| compound | symmetry | case | theory | result |
|---|---|---|---|---|
| Ni1 Si2 | Fm3̄m | Au diffusing interstitially | r2SCAN meta-GGA | Bader charge of Au in the lowest-energy configuration -0.72 e; μ(Au) in the lowest-energy state 0 Bohr magnetons; ground-state relaxation volume 20.1 Å³; closest Au-Si contact in the lowest-energy structure 2.49 Å; closest Au-Ni contact in the lowest-energy structure 2.52 Å |
| TaB2 | P6/mmm | Au migration by the vacancy mechanism, on Ta's site, paired with a vacancy of Ta | r2SCAN meta-GGA | Bader charge of Au in the lowest-energy configuration -0.40 e; μ(Au) in the lowest-energy state 0 Bohr magnetons; ground-state relaxation volume 3.3 Å³; closest Au-B contact in the lowest-energy structure 2.07 Å |